HfCuGa$_5$ [P4/mmm] / DFT-r2SCAN / average DOS within approximately ±0.2 eV of the Fermi level: 0.300 states/eV per atom